Relaxed structures from a DFT study of interstitial H in amorphous In-Sb oxide (In:Sb = 5:1)

They can include metastable forms and reference structures, such as a clean host or a free molecule. Learned potentials proposed many of the starting structures, and made any amorphous part.

A periodic cell (HIn50O100Sb10, charge -1), relaxed in HSE06:
161
Lattice="12.8321 0 0 0 12.8321 0 0 0 12.8321" pbc="T T T"
O 3.107 0.945 0.066
O 8.795 5.455 0.217
In 4.649 12.379 0.345
O 8.748 9.902 0.403
Sb 12.358 12.155 0.559
O 5.644 5.26 0.67
O 11.656 10.304 0.747
O 6.098 10.592 0.676
In 3.024 9.641 0.769
O 0.956 3.478 0.978
In 5.307 3.107 1.124
In 10.41 6.566 1.267
O 12.516 7.185 1.26
O 8.397 12.518 1.407
O 6.759 7.8 1.547
O 5.754 1.001 1.591
In 11.67 2.84 1.615
In 2.085 1.795 1.696
In 1.054 5.562 1.656
In 4.767 6.979 1.82
O 3.523 11.391 1.815
O 0.951 12.761 1.779
Sb 8.078 1.572 1.88
In 7.379 5.484 1.861
In 9.771 10.8 2.031
O 7.164 3.339 2.173
O 11.443 4.851 2.191
O 3.062 5.965 2.164
O 1.369 10.06 2.191
O 11.221 12.34 2.2
O 3.641 3.075 2.264
O 9.813 2.162 2.428
O 10.497 8.718 2.54
In 12.564 8.883 2.468
In 6.475 9.755 2.512
O 4.237 8.977 2.653
O 9.025 6.231 2.921
H 1.341 7.544 2.959
Sb 2.028 11.727 3.032
O 12.802 2.022 3.187
O 2.941 0.584 3.352
O 5.686 5.751 3.433
O 8.314 10.171 3.416
In 5.057 0.623 3.564
O 7.501 1.021 3.67
In 3.601 4.536 3.682
O 1.405 5.026 3.834
O 5.65 11.392 3.926
In 10.361 4.877 3.968
In 11.681 0.344 4.061
In 9.211 8.2 4.094
O 0.543 11.872 4.324
O 6.082 8.739 4.396
In 1.641 7.034 4.65
Sb 4.355 9.625 4.561
O 2.826 10.79 4.557
O 5.32 2.353 4.688
In 0.656 3.259 4.718
O 0.136 8.794 4.739
In 7.77 11.999 4.652
O 10.776 6.813 4.767
O 10.001 12.037 4.795
O 2.583 2.824 5.069
O 9.311 3.419 5.051
O 3.269 8.156 5.308
O 11.784 4.116 5.354
In 5.992 6.042 5.497
In 7.398 2.526 5.585
O 8.009 7.388 5.6
O 10.498 9.353 5.566
O 4.313 4.702 5.654
O 11.578 1.495 5.81
In 0.866 10.432 5.892
Sb 11.742 7.865 6.057
O 7.228 0.511 6.19
Sb 4.125 2.746 6.249
O 8.217 10.672 6.216
O 0.377 6.568 6.271
In 6.866 9.069 6.386
O 4.924 10.035 6.393
O 7.369 4.747 6.463
Sb 10.127 11.065 6.512
Sb 10.599 3.065 6.559
O 4.066 0.818 6.702
O 12.058 11.399 6.729
O 5.596 7.403 7.045
In 8.914 6.127 7.052
O 5.836 2.757 7.213
O 2.322 10.384 7.303
O 8.93 2.47 7.452
O 10.396 4.739 7.54
O 10.501 7.387 7.464
O 12.678 8.799 7.521
O 1.29 0.899 7.582
In 3.671 8.671 7.55
O 10.1 12.715 7.592
In 5.935 0.422 7.756
In 12.119 0.448 7.778
O 3.131 3.284 7.847
O 2.89 6.752 7.772
In 2.807 12.329 7.893
O 11.923 2.733 8.015
O 9.938 10.169 8.284
In 0.932 6.96 8.358
O 7.296 9.005 8.419
In 7.09 3.944 8.545
In 1.225 2.675 8.674
In 8.798 0.815 8.838
In 3.395 5.071 8.83
O 7.566 11.883 8.821
O 4.672 12.031 8.786
O 8.031 6.071 8.919
O 1.082 4.793 9.019
In 6.253 7.248 9.071
In 11.148 8.577 9.059
O 6.914 1.671 9.219
O 5.46 5.198 9.15
In 11.608 4.664 9.313
Sb 8.314 10.236 9.472
O 1.842 8.444 9.623
O 4.602 8.668 9.577
O 12.163 6.767 9.751
O 2.078 11.869 9.819
O 12.379 0.492 9.89
O 9.295 8.615 10.252
In 4.979 10.766 10.297
O 9.729 1.793 10.406
O 2.146 2.382 10.53
O 12.367 3.156 10.628
O 10.082 4.953 10.643
O 7.314 3.879 10.713
In 1.243 10.175 10.658
O 12.095 9.376 10.76
O 3.542 5.67 10.876
O 6.849 10.017 10.894
O 9.22 11.238 10.864
In 8.906 6.579 10.959
In 3.206 7.69 11.038
In 6.463 1.848 11.21
O 6.782 6.993 11.202
In 1.839 0.439 11.324
Sb 11.443 1.466 11.251
In 5.561 5.047 11.378
O 6.09 12.667 11.62
In 1.237 3.841 11.665
In 12.705 7.427 11.832
O 4.988 3.059 11.929
In 9.084 3.6 11.861
In 10.36 9.692 11.941
O 3.723 10.822 11.903
O 10.56 7.511 12.249
O 0.913 11.518 12.232
O 10.885 12.641 12.247
O 0.989 5.736 12.308
O 1.682 8.649 12.255
In 7.747 11.622 12.434
In 6.456 8.653 12.483
O 0.122 1.188 12.579
O 10.764 2.683 12.648
O 7.91 2.025 12.792
O 4.38 8.108 12.787

A periodic cell (HIn50O100Sb10, charge -1), relaxed in r2SCAN:
161
Lattice="12.8321 0 0 0 12.8321 0 0 0 12.8321" pbc="T T T"
O 8.859 5.541 0.124
O 3.209 1.024 0.21
O 8.799 10.042 0.335
In 4.758 12.434 0.4
O 5.538 5.287 0.639
Sb 12.442 12.111 0.577
In 3.004 9.703 0.661
O 6.165 10.706 0.662
O 11.69 10.293 0.835
In 5.225 3.134 1.023
O 0.986 3.451 0.984
In 10.449 6.733 1.3
O 12.62 7.322 1.383
O 8.463 12.716 1.427
O 6.732 7.745 1.49
O 5.854 1.126 1.588
In 11.726 2.853 1.56
In 4.626 7.004 1.57
In 0.906 5.546 1.735
In 7.394 5.608 1.677
In 2.006 1.727 1.818
O 3.644 11.37 1.836
O 1.031 12.633 1.829
Sb 8.048 1.783 1.898
O 7.044 3.519 2.143
O 11.565 4.925 2.117
O 2.976 5.89 2.114
In 9.712 10.882 2.074
O 11.211 12.477 2.129
O 1.44 9.948 2.167
O 3.682 2.919 2.328
O 9.735 2.699 2.354
O 4.166 8.877 2.431
O 10.398 8.686 2.522
In 12.48 9.013 2.559
In 6.167 10.056 2.623
O 9.015 6.227 2.846
O 0.048 1.963 3.122
Sb 2.151 11.572 3.089
O 8.21 10.188 3.342
O 2.916 0.506 3.47
O 5.916 6.136 3.503
In 5.01 0.831 3.558
In 3.367 4.438 3.61
H 6.154 7.093 3.559
O 7.628 1.301 3.731
In 10.234 4.727 3.775
O 5.876 11.808 3.813
In 11.825 0.194 4.061
O 1.348 5.04 4.051
In 9.053 8.217 4.067
O 6.006 8.821 4.3
O 0.577 11.634 4.299
O 2.902 10.512 4.526
O 0.001 8.535 4.607
Sb 3.961 8.837 4.631
O 10.023 11.987 4.64
In 7.788 12.151 4.593
O 5.254 2.585 4.701
In 0.53 3.082 4.838
O 10.477 6.635 4.916
O 2.53 2.786 5.023
O 9.254 3.419 5.068
O 11.693 4.128 5.243
O 10.421 9.264 5.508
In 7.349 2.613 5.573
O 4.016 4.942 5.56
O 7.827 7.421 5.6
O 11.731 1.545 5.704
In 5.908 6.009 5.663
In 2.084 6.252 5.704
O 2.33 8.313 5.934
In 0.907 10.117 5.886
Sb 11.683 7.698 5.999
O 8.159 10.725 6.136
O 7.214 0.623 6.191
Sb 4.019 2.745 6.279
In 6.691 9.165 6.327
O 4.668 9.784 6.325
O 7.331 4.717 6.448
Sb 10.096 11.008 6.398
Sb 10.566 3.119 6.537
O 0.144 6.273 6.544
O 4.058 0.825 6.637
O 12.041 11.325 6.577
In 8.914 6.176 6.937
O 5.462 7.389 7.105
O 5.678 2.876 7.277
O 12.661 8.74 7.413
O 10.067 12.761 7.377
O 1.252 0.977 7.488
O 8.925 2.519 7.487
O 10.367 4.782 7.535
O 10.445 7.431 7.498
O 2.125 10.549 7.482
In 12.114 0.364 7.628
In 5.931 0.447 7.747
O 2.909 3.316 7.782
O 2.785 6.513 7.768
In 3.432 8.816 7.77
In 2.77 12.427 7.86
O 11.886 2.759 7.974
O 9.925 10.242 8.239
O 7.272 9.048 8.347
In 0.851 6.937 8.47
In 7.144 3.974 8.555
O 7.512 11.918 8.743
O 4.654 12.033 8.724
In 8.824 0.791 8.77
In 1.078 2.568 8.824
O 8.034 6.086 8.86
In 3.352 4.926 8.986
In 11.14 8.656 9.006
In 6.262 7.293 9.053
O 6.94 1.731 9.16
O 5.433 5.203 9.17
In 11.601 4.664 9.289
O 1.037 4.755 9.262
O 1.932 8.512 9.449
Sb 8.287 10.277 9.42
O 4.617 8.729 9.598
O 12.34 0.449 9.748
O 12.112 6.845 9.827
O 2.106 12.025 9.838
O 9.302 8.692 10.246
In 5.024 10.865 10.312
O 9.705 1.724 10.405
In 1.25 10.277 10.522
O 2.208 2.39 10.586
O 12.373 3.054 10.6
O 7.378 3.935 10.714
O 10.139 4.981 10.65
O 12.12 9.513 10.671
O 9.202 11.37 10.753
In 8.952 6.631 10.922
O 6.872 10.069 10.877
O 3.482 5.661 10.961
In 3.244 7.717 10.966
Sb 11.45 1.35 11.196
In 6.516 1.924 11.16
O 6.814 7.041 11.181
In 5.609 5.111 11.344
In 2.017 0.438 11.466
In 1.239 3.908 11.639
O 6.129 12.746 11.585
O 4.974 3.111 11.818
In 9.165 3.623 11.864
In 12.707 7.511 11.889
In 10.419 9.881 11.881
O 3.738 10.992 11.894
O 1.696 8.683 12.091
O 10.986 12.447 12.154
O 10.611 7.653 12.266
O 1.032 11.45 12.277
O 0.834 5.738 12.386
In 7.826 11.779 12.426
In 6.583 8.749 12.52
O 0.161 1.109 12.565
O 10.765 2.52 12.638
O 4.433 8.209 12.623
O 7.902 2.158 12.79

A periodic cell (HIn50O100Sb10, charge -1), relaxed in HSE06:
161
Lattice="12.8321 0 0 0 12.8321 0 0 0 12.8321" pbc="T T T"
O 8.861 5.541 0.111
O 3.189 0.996 0.188
O 8.808 10.032 0.348
In 4.75 12.425 0.386
O 5.544 5.281 0.636
Sb 12.425 12.115 0.585
In 3.024 9.68 0.669
O 6.168 10.685 0.671
O 11.69 10.296 0.81
In 5.232 3.138 1.031
O 0.967 3.431 1.012
In 10.459 6.723 1.303
O 12.629 7.296 1.395
O 8.449 12.712 1.416
O 6.73 7.71 1.457
O 5.839 1.127 1.585
In 11.694 2.846 1.592
In 4.628 6.99 1.567
In 0.918 5.533 1.726
In 7.407 5.604 1.666
In 2.017 1.705 1.806
O 3.632 11.365 1.81
O 1.025 12.626 1.824
Sb 8.042 1.768 1.888
O 7.054 3.512 2.119
O 11.562 4.912 2.145
O 2.978 5.88 2.118
In 9.71 10.872 2.062
O 1.437 9.953 2.152
O 11.225 12.416 2.171
O 9.728 2.622 2.339
O 3.663 2.94 2.306
O 4.189 8.866 2.402
O 10.417 8.688 2.517
In 12.491 9.003 2.539
In 6.173 10.061 2.634
O 9.033 6.224 2.833
O 0.033 1.951 3.133
Sb 2.162 11.563 3.075
O 8.228 10.185 3.341
O 2.941 0.491 3.437
O 5.939 6.144 3.51
In 5.03 0.821 3.554
In 3.357 4.428 3.616
H 6.163 7.101 3.562
O 7.62 1.299 3.722
In 10.275 4.794 3.828
O 5.903 11.815 3.803
In 11.828 0.176 4.091
O 1.369 5.051 4.075
In 9.084 8.237 4.07
O 6.003 8.829 4.293
O 0.62 11.663 4.308
O 2.933 10.485 4.478
O 12.81 8.597 4.604
Sb 3.962 8.796 4.624
In 7.794 12.155 4.61
O 5.252 2.551 4.713
O 10.012 12.013 4.688
In 0.54 3.082 4.819
O 10.523 6.682 4.889
O 2.529 2.783 5.05
O 9.287 3.431 5.051
O 11.722 4.124 5.265
O 4.039 4.918 5.547
O 10.415 9.284 5.533
In 7.38 2.604 5.576
In 5.93 5.978 5.646
O 7.873 7.428 5.588
O 11.726 1.545 5.712
In 2.092 6.299 5.692
In 0.909 10.146 5.88
Sb 11.691 7.743 5.998
O 2.283 8.351 5.968
O 8.158 10.724 6.142
O 7.191 0.623 6.191
Sb 4.033 2.76 6.283
In 6.699 9.139 6.318
O 4.67 9.728 6.316
O 7.359 4.71 6.442
Sb 10.09 11.019 6.422
Sb 10.58 3.111 6.526
O 0.151 6.331 6.515
O 12.031 11.352 6.569
O 4.056 0.862 6.704
In 8.914 6.184 6.956
O 5.529 7.351 7.079
O 5.694 2.905 7.257
O 8.949 2.485 7.438
O 12.637 8.772 7.423
O 2.137 10.612 7.444
O 10.074 12.739 7.428
O 10.358 4.769 7.522
O 10.463 7.419 7.486
O 1.241 0.988 7.556
In 12.108 0.376 7.658
In 5.937 0.455 7.763
O 2.945 3.337 7.792
O 2.776 6.528 7.752
In 3.387 8.877 7.76
In 2.771 12.461 7.906
O 11.876 2.753 7.969
O 9.908 10.223 8.244
In 0.844 6.962 8.442
O 7.26 9.067 8.355
In 7.103 3.998 8.555
O 4.663 12.042 8.742
In 8.826 0.814 8.773
In 1.085 2.625 8.806
O 7.54 11.928 8.781
O 8.016 6.087 8.852
In 3.342 4.963 8.975
In 6.253 7.301 9.039
In 11.126 8.645 9.008
O 6.939 1.743 9.161
O 1.001 4.769 9.197
O 5.422 5.214 9.174
In 11.592 4.673 9.271
O 1.919 8.537 9.438
Sb 8.289 10.271 9.433
O 4.601 8.739 9.564
O 12.28 0.419 9.777
O 12.131 6.851 9.816
O 2.107 11.999 9.864
O 9.293 8.662 10.244
In 5.023 10.851 10.305
O 9.694 1.722 10.423
In 1.217 10.27 10.548
O 2.159 2.396 10.596
O 12.351 3.047 10.573
O 10.122 4.987 10.621
O 7.371 3.942 10.705
O 12.101 9.498 10.669
O 9.209 11.312 10.788
O 3.495 5.708 10.927
In 8.922 6.615 10.912
In 3.244 7.747 10.94
O 6.861 10.058 10.878
Sb 11.434 1.357 11.21
In 6.534 1.924 11.169
O 6.797 7.041 11.164
In 5.593 5.109 11.341
In 1.977 0.441 11.457
O 6.149 12.752 11.612
In 1.154 3.838 11.69
O 5 3.107 11.832
In 9.165 3.63 11.853
In 12.716 7.477 11.876
In 10.41 9.824 11.896
O 3.764 10.955 11.899
O 1.69 8.672 12.085
O 10.954 12.509 12.212
O 10.636 7.629 12.276
O 0.991 11.468 12.264
O 0.814 5.697 12.384
In 7.824 11.751 12.436
In 6.544 8.736 12.515
O 0.151 1.114 12.56
O 10.801 2.587 12.62
O 4.419 8.184 12.611
O 7.915 2.163 12.787

A periodic cell (HIn50O100Sb10, charge -1), relaxed in r2SCAN:
161
Lattice="12.8321 0 0 0 12.8321 0 0 0 12.8321" pbc="T T T"
O 8.873 5.489 0.172
O 3.264 1.015 0.261
O 8.839 10.008 0.388
In 4.821 12.399 0.445
O 5.584 5.224 0.566
In 2.989 9.729 0.556
Sb 12.463 12.078 0.582
O 6.205 10.673 0.743
O 11.738 10.252 0.849
In 5.221 3.07 0.973
O 0.961 3.368 1.002
In 10.458 6.661 1.292
O 12.625 7.279 1.391
In 4.675 6.934 1.477
O 6.737 7.72 1.535
O 8.479 12.649 1.52
O 5.878 1.082 1.614
In 11.721 2.791 1.564
In 0.928 5.501 1.731
In 7.351 5.565 1.74
O 3.654 11.332 1.833
O 1.058 12.633 1.832
In 2.058 1.726 1.882
Sb 8.054 1.741 1.894
O 2.966 5.889 1.925
O 7.061 3.458 2.08
O 11.57 4.877 2.126
O 11.244 12.443 2.139
O 1.495 9.891 2.175
In 9.709 10.831 2.161
O 9.751 2.633 2.341
O 3.708 2.947 2.337
O 4.192 8.86 2.275
O 10.432 8.692 2.544
In 12.513 8.983 2.545
In 6.075 9.963 2.734
O 9.007 6.206 2.877
Sb 2.168 11.554 3.08
O 0.074 1.96 3.165
O 5.58 5.775 3.296
O 8.116 10.043 3.387
O 2.955 0.467 3.496
In 3.651 4.607 3.516
In 5.046 0.817 3.59
O 7.631 1.304 3.75
In 10.255 4.708 3.781
O 5.898 11.775 3.866
O 1.494 5.074 3.99
In 11.835 0.209 4.07
In 9.084 8.176 4.054
Sb 3.514 8.535 4.186
O 0.602 11.639 4.289
O 2.904 10.386 4.483
O 0.121 8.557 4.628
O 5.438 8.825 4.56
O 10.026 11.899 4.562
In 7.83 12.175 4.566
O 5.288 2.569 4.686
In 0.651 3.219 4.758
O 10.518 6.645 4.909
O 9.277 3.381 5.025
O 2.597 2.809 5.074
O 11.744 4.111 5.226
In 6.024 6.079 5.321
O 10.464 9.251 5.49
In 7.344 2.618 5.629
O 4.062 5.042 5.562
O 7.731 7.54 5.55
O 11.6 1.5 5.718
In 2.227 6.222 5.744
In 0.909 10.191 5.905
Sb 11.751 7.706 5.985
O 2.687 8.345 6.123
O 8.164 10.738 6.123
O 7.224 0.571 6.233
Sb 4.092 2.727 6.293
O 7.405 4.859 6.292
In 6.641 9.266 6.31
Sb 10.096 10.984 6.387
Sb 10.571 3.116 6.503
O 0.263 6.323 6.515
O 4.106 0.788 6.584
O 12.022 11.367 6.55
In 8.916 6.222 6.923
O 5.377 7.275 7.058
O 5.184 10.496 7.093
O 5.756 3.102 7.152
H 4.482 6.907 7.276
O 8.886 2.568 7.434
O 12.721 8.778 7.39
O 2.188 10.817 7.355
In 5.841 12.521 7.43
O 9.972 12.72 7.353
O 1.171 1.043 7.477
O 10.392 4.803 7.483
O 10.503 7.423 7.471
In 12.025 0.402 7.627
O 2.89 6.37 7.815
In 3.555 9.306 7.795
O 3.011 3.188 7.864
O 11.827 2.737 7.975
In 2.753 12.668 7.991
O 9.945 10.204 8.227
O 7.425 8.879 8.27
In 0.99 6.987 8.449
In 7.162 3.966 8.543
In 8.657 0.798 8.652
In 1.053 2.597 8.821
O 8.055 6.039 8.842
O 7.426 11.788 8.8
In 11.182 8.635 9.001
O 6.888 1.776 9.084
In 3.373 4.8 9.079
In 6.312 7.281 9.093
O 4.565 12.47 9.064
O 1.013 4.729 9.215
In 11.612 4.675 9.25
O 5.462 5.229 9.18
O 2.029 8.648 9.349
Sb 8.315 10.169 9.424
O 4.71 8.758 9.539
O 12.191 0.287 9.711
O 12.216 6.862 9.777
O 1.956 12.057 9.851
O 9.353 8.619 10.244
In 5.176 11.024 10.338
O 9.638 1.637 10.367
O 12.344 2.954 10.535
In 1.218 10.277 10.538
O 2.193 2.368 10.599
O 7.423 3.939 10.728
O 10.198 4.958 10.677
O 12.124 9.484 10.684
O 9.204 11.277 10.763
In 3.331 7.755 10.862
O 6.893 9.971 10.862
O 3.511 5.695 10.966
In 8.969 6.575 10.961
Sb 11.39 1.254 11.145
In 6.548 1.866 11.077
O 6.865 7.03 11.207
In 5.65 5.071 11.324
In 2.096 0.402 11.516
O 6.211 12.685 11.627
In 1.127 3.778 11.688
O 5.008 3.046 11.766
In 9.175 3.568 11.865
In 12.727 7.449 11.88
In 10.44 9.843 11.911
O 3.781 11.05 11.861
O 1.723 8.618 12.016
O 10.969 12.371 12.182
O 10.632 7.612 12.276
O 0.713 5.622 12.384
O 1.109 11.368 12.358
O 0.164 1.022 12.485
In 7.902 11.756 12.481
O 10.789 2.461 12.608
O 4.467 8.229 12.561
In 6.611 8.746 12.566
O 7.936 2.033 12.765

A periodic cell (HIn50O100Sb10, charge -1), relaxed in HSE06:
161
Lattice="12.8321 0 0 0 12.8321 0 0 0 12.8321" pbc="T T T"
O 3.234 0.99 0.238
O 8.889 5.489 0.17
O 8.844 9.999 0.387
In 4.803 12.4 0.441
O 5.604 5.231 0.559
In 3.008 9.713 0.576
Sb 12.435 12.081 0.583
O 6.201 10.662 0.738
O 11.747 10.248 0.795
In 5.251 3.093 1.002
O 0.948 3.368 1.028
In 10.474 6.637 1.289
O 12.626 7.256 1.417
In 4.708 6.939 1.49
O 6.751 7.718 1.5
O 8.454 12.624 1.516
O 5.859 1.084 1.607
In 11.7 2.795 1.588
In 0.958 5.506 1.729
In 7.376 5.568 1.736
O 3.624 11.35 1.821
O 1.033 12.648 1.825
In 2.076 1.727 1.854
Sb 8.065 1.71 1.885
O 2.988 5.926 1.929
O 7.108 3.443 2.045
In 9.699 10.808 2.145
O 11.55 4.86 2.151
O 1.486 9.917 2.174
O 11.251 12.352 2.181
O 9.777 2.473 2.346
O 3.696 2.993 2.318
O 4.226 8.881 2.264
In 12.524 8.986 2.524
O 10.458 8.729 2.552
In 6.109 9.96 2.728
O 9.039 6.224 2.867
Sb 2.153 11.582 3.07
O 0.058 1.96 3.184
O 5.657 5.761 3.253
O 8.134 10.028 3.386
O 2.967 0.489 3.464
In 3.666 4.642 3.504
In 5.068 0.792 3.576
O 7.607 1.302 3.74
In 10.317 4.793 3.853
O 1.491 5.087 3.939
O 5.927 11.767 3.851
In 11.811 0.217 4.085
In 9.116 8.191 4.054
Sb 3.525 8.586 4.173
O 0.622 11.696 4.307
O 5.452 8.819 4.544
O 2.913 10.428 4.456
O 0.104 8.634 4.636
O 10.005 11.925 4.623
In 7.835 12.187 4.584
O 5.262 2.509 4.721
In 0.69 3.264 4.697
O 10.579 6.697 4.877
O 9.307 3.415 5.004
O 2.617 2.905 5.158
O 11.784 4.081 5.258
In 6.053 6.097 5.279
O 4.062 5.244 5.456
O 7.77 7.533 5.541
O 10.453 9.269 5.522
In 7.357 2.623 5.63
O 11.528 1.46 5.744
In 2.237 6.29 5.708
In 0.893 10.243 5.905
Sb 11.761 7.757 5.986
O 2.728 8.375 6.109
O 8.154 10.738 6.132
O 7.178 0.566 6.233
Sb 4.098 2.618 6.337
O 7.408 4.857 6.253
In 6.664 9.229 6.307
Sb 10.082 10.995 6.417
Sb 10.575 3.089 6.488
O 0.284 6.388 6.464
O 4.088 0.717 6.615
O 12.003 11.381 6.572
In 8.912 6.197 6.938
O 5.746 3.129 7.129
O 5.434 7.261 7.053
O 5.186 10.435 7.056
H 4.527 6.922 7.22
O 2.19 10.81 7.348
O 8.885 2.534 7.376
O 12.705 8.796 7.401
In 5.85 12.409 7.401
O 9.967 12.687 7.434
O 1.166 1.023 7.535
O 10.384 4.774 7.466
O 10.516 7.396 7.452
In 12.008 0.409 7.664
O 2.871 6.385 7.792
In 3.543 9.301 7.804
O 3.065 3.144 7.912
O 11.807 2.714 7.973
In 2.735 12.637 8.035
O 9.925 10.171 8.231
O 7.413 8.885 8.292
In 0.98 6.99 8.425
In 7.119 3.975 8.567
In 8.638 0.822 8.657
In 1.048 2.611 8.821
O 8.023 6.019 8.822
O 7.444 11.786 8.812
In 3.361 4.827 9.038
In 11.166 8.608 8.999
O 4.58 12.391 9.03
O 6.909 1.832 9.125
O 0.981 4.725 9.125
In 6.3 7.279 9.094
In 11.599 4.665 9.23
O 5.446 5.226 9.192
O 2.013 8.639 9.362
Sb 8.315 10.161 9.435
O 4.692 8.739 9.533
O 12.195 0.313 9.749
O 12.23 6.856 9.768
O 1.981 12.016 9.886
O 9.344 8.591 10.245
O 9.643 1.647 10.369
In 5.171 11.026 10.373
O 12.328 2.973 10.527
O 2.14 2.367 10.62
O 10.169 4.963 10.637
In 1.194 10.257 10.563
O 12.107 9.468 10.67
O 7.408 3.967 10.757
O 9.204 11.232 10.788
O 3.5 5.708 10.925
In 3.318 7.759 10.861
O 6.883 9.966 10.858
In 8.944 6.559 10.962
In 6.558 1.872 11.112
Sb 11.379 1.281 11.164
O 6.859 7.03 11.192
In 5.616 5.063 11.328
In 2.033 0.408 11.516
O 6.211 12.684 11.639
In 1.071 3.739 11.728
O 5.024 3.037 11.805
In 9.168 3.576 11.854
In 12.735 7.425 11.866
In 10.433 9.791 11.916
O 3.794 11.015 11.889
O 1.715 8.619 12.03
O 10.937 12.442 12.224
O 10.659 7.589 12.285
O 1.061 11.399 12.338
O 0.719 5.607 12.389
O 0.138 1.043 12.503
In 6.575 8.737 12.548
In 7.892 11.729 12.487
O 10.815 2.538 12.594
O 4.453 8.206 12.56
O 7.963 2.011 12.762
